{"formula": "Ta3Tl", "sg": "P4/mmm", "case": "at 4.5 GPa", "xc": "PET-OMat-S (machine-learned potential)", "remark": "without LO-TO splitting", "maximum zone-center phonon frequency (no LO-TO splitting) [cm⁻¹]": 187}